According to r²SCAN, a neutral As-site vacancy (V_{As}) in titanium aluminum arsenide (Ti₆AlAs₂) (P31m) (27-atom cell) has an electronic density of states near the Fermi level (within about 0.4 eV) of 0.772 states/eV per atom. According to GGA-PBEsol, the Fe-Ir-Al compound FeIr₂Al₄ (P4/mmm) has a calculated band gap Eg of 0.00 eV.